First-principles data

* CH4N2O [#62]: rVV10 calculated smallest valence-to-conduction band gap at the same k-point 4.894 eV